Computed values

Q: What does r2SCAN give for GaAl$_2$NP$_2$ [P3m1, no. 156]?
A: The hole mass (harmonic mean over directions) is 0.319 m_e.

Q: What does r2SCAN give for GeSi$_3$ [P3m1, no. 156] (+1.6% biaxial strain in the (0001) plane, other dimensions held)?
A: The hole mass (harmonic mean over directions) is 0.201 m_e, the energy relative to the unstrained cell is 7.453 meV/atom and the mean in-plane stress, positive in tension is 3.551 GPa.

Q: What does PBEsol give for KAg3Br4 [Pm-3m]?
A: The hole mass (harmonic mean over directions) is 0.625 m_e, the shear modulus (Hill average) is 10.76 GPa, the Young's modulus (Hill average) is 29.54 GPa, the highest zone-centre vibration of the computed cell is 235.4 cm⁻¹, the Poisson's ratio (Hill average) is 0.372 and the longitudinal speed of sound in a polycrystal is 3.066 km/s.

Task: estimate the PBE result for T2-MgAl2C2 [P-3m1] (-1% uniaxial strain along [11-20]) (remark: doubtful).
Answer: hole mass (harmonic mean over directions) 0.618 m_e

Q: What does LDA give for BN [F$\bar{4}$3m, no. 216] (-1.2% uniaxial strain along [110])?
A: The hole mass (harmonic mean over directions) is 0.544 m_e, the energy relative to the unstrained cell is 2.482 meV/atom and the uniaxial stress, positive in tension is -11.65 GPa.

Task: estimate the PBE+U result for Zn$_2$STe [R3m, no. 160] (-0.5% uniaxial strain along [0001]).
Answer: hole mass (harmonic mean over directions) 0.239 m_e, energy relative to the unstrained cell 0.199 meV/atom and uniaxial stress, positive in tension -0.467 GPa

Task: estimate the LDA result for ZnSiN$_2$ [P3m1, no. 156] (at 3 GPa).
Answer: hole mass (harmonic mean over directions) 0.710 m_e

Task: estimate the PBEsol result for TaN [I4$_1$md, no. 109].
Answer: hole mass (harmonic mean over directions) 0.172 m_e, shear modulus (Hill average) 270.0 GPa, Young's modulus (Hill average) 649.1 GPa, elastic constant C11 777.7 GPa and elastic constant C12 174.7 GPa
In experiments on TaN (ε, P-62m), the Young's modulus is 575.65 GPa (293 K).